First-principles data

Calculations on the gas-phase dissociative ionization e⁻ + Hf(NMe2)3 → Hf(NMe2)2 + NMe2⁺ (rearranged) + 2 e⁻ with PBE0-D3(BJ)//ωB97X-D3(BJ) (remark: not checked against measurements) yield a thermochemical threshold energy at 0 K of 9.64 eV.